Computed values

When Sn₂Pb₂CGe₃ (space group #25) is calculated with r2SCAN, the density of states within about 0.2 eV of the Fermi level is 0.170 states/eV per atom, the shear modulus (Hill average) is 28.58 GPa, the Young's modulus (Hill average) is 73.31 GPa, the Poisson's ratio (Hill average) is 0.283, the longitudinal speed of sound in a polycrystal is 3.710 km/s and the transverse speed of sound in a polycrystal is 2.042 km/s.
We ran HSE06+D3(BJ) on IBr (space group #14) (remark: doubtful: it relaxed to a cell whose proportions differ from the given one's by over 8%) and found that its volume is 36.3 Å³/atom.
We ran r2SCAN on Ti₅Mo (space group #123) and found that its density is 5.498 g/cm³, its mean distance to the nearest neighbour is 2.767 Å, its lattice constant a is 3.146 Å, its lattice constant c is 10.23 Å and its mean distance from the Ti site to its first shell of neighbours is 2.916 Å.
We ran LDA on CoPdNi₄ (space group #156) (+2.4% uniaxial strain along [11-20], other dimensions held) and found that its magnetic moment is 0.74 μB/atom.
When TiP-type HfP (space group P63/mmc) is calculated with MS-B86bl, the density of states within about 0.2 eV of the Fermi level is 0.246 states/eV per atom.
When Hf₂TaAlC₄ (space group #47) is calculated with PBEsol, the volume is 11.4 Å³/atom.
We ran mBEEF on ZrTaN (space group P4/nmm) and found that its density of states within about 0.2 eV of the Fermi level is 0.446 states/eV per atom.
We ran mTASK on BaSrCrTaO₆ (space group #216) (at 6 GPa) (remark: not the ground state) and found that its largest spin moment on one atom is 3.002 μB.
We ran PBEsol on Li₂GaF₅ (space group #123) (remark: without LO-TO splitting) and found that its highest zone-center phonon is 674 cm-1.
When 1T-SnSe₂ (space group #164) (-1.5% biaxial strain in the (0001) plane) is calculated with rev-vdW-DF2, the energy relative to the unstrained cell is 4.177 meV/atom and the mean in-plane stress, positive in tension is -1.723 GPa.
We ran PBEsol on ordered TaGe₀.₂₅Si₁.₇₅ (space group #25) and found that its elastic Debye temperature is 546.9 K.
We ran MACE-MPA-0 (machine-learned potential) on Mg₂YIn₅O₂ (space group #139) and found that its shear modulus (Hill average) is 10.33 GPa, its Young's modulus (Hill average) is 28.06 GPa, its highest zone-centre vibration of the computed cell is 465.9 cm⁻¹, its Poisson's ratio (Hill average) is 0.358, its longitudinal speed of sound in a polycrystal is 2.898 km/s and its transverse speed of sound in a polycrystal is 1.362 km/s.